[r2SCAN+rVV10] 8-formula-unit anatase TiO₂ cell containing 2 substitutional Sc_Ti and 2 interstitial Li_i, most stable ordering identified (P1̄), optimized at zero stress (remark: not checked against measurements; functionals give different space groups): mean bond length of Sc = 2.078 Å, shortest bond of Sc = 2.028 Å, effective coordination number of Sc = 5.9, largest displacement of Sc from its ideal site = 0.02 Å, mean bond length of Ti = 1.946 Å, shortest bond of Ti = 1.850 Å
[r2SCAN+rVV10] anatase-type TiO₂ containing 2 oxygen vacancies and 4 Ti-site Sc for every 8 formula units, most stable ordering identified (C2/m), optimized at zero stress (remark: not checked against measurements; the anatase cell is partly reconstructed): mean bond length of Sc = 2.112 Å, effective coordination number of Sc = 5.9, mean bond length of Ti = 1.841 Å, effective coordination number of Ti = 4.2
[r2SCAN+rVV10] Ruddlesden-Popper Sr2TiO4 with 1 La for Sr and 1 Sc for Ti in 4 formula units, lowest arrangement found, stress-free, space group P1 (remark: not checked against measurements): mean bond length of Sc = 2.049 Å, shortest bond of Sc = 2.017 Å, effective coordination number of Sc = 5.9, largest displacement of Sc from its ideal site = 0.06 Å, largest displacement of O from its ideal site = 0.29 Å